Simulation summary

According to PET-OMAD-S (machine-learned potential), LiAg in R-3m has a compression modulus of 48 GPa.
According to PET-OMAD-S (machine-learned potential), Ca3NSb in Pm-3m has a compression modulus of 60 GPa.
According to DFT-PBEsol, 2H delafossite CuInO2 has a compression modulus of 137 GPa.
At the DFT-PBEsol level, ordered PbTe0.25S0.75 in Pm-3m shows a compression modulus of 56 GPa.